{"formula": "MgZr6Bi2", "sg": "P-62m", "case": "(10-10) surface, 20.2 Å film", "xc": "MGGAC", "work function [eV]": 3.50}
{"formula": "In2ZnSc", "case": "(001) surface slab, about 7 Å thick ({0001} on the underlying hexagonal axes), with Hg for the outermost In", "xc": "WC", "work function [eV]": 3.97}
{"formula": "Cu2Ag", "sg": "I4/mmm", "case": "(1 1 0) surface plane, 7.7 Å film", "xc": "vdW-DF-C09", "work function [eV]": 4.52}
{"formula": "TaHf2Se6", "sg": "R-3", "case": "free-standing 2D crystal, 2 layers", "xc": "HSEsol", "work function [eV]": 5.01}
{"formula": "YGe3", "sg": "Cmcm", "case": "(1 0 0) surface plane, 10.0 Å film", "xc": "hybrid DFT (HSE06)", "work function [eV]": 4.18}
{"formula": "In5Ir2Ba", "sg": "Immm", "case": "(1 0 0) surface plane, 4.3 Å film", "xc": "hybrid DFT (HSE06)", "work function [eV]": 3.15}
{"formula": "In3Ir2", "sg": "P-3m1", "case": "(0001) surface plane, 11.0 Å film", "xc": "v2-sregTM", "work function [eV]": 4.44}
{"formula": "Ni7Pt3", "sg": "Pmm2", "case": "(1 1 0) surface plane, 6.3 Å film", "xc": "HISS", "remark": "doubtful: the cells may be in different spin or electronic states, so their differences needn't come from the stated change", "work function [eV]": 4.64}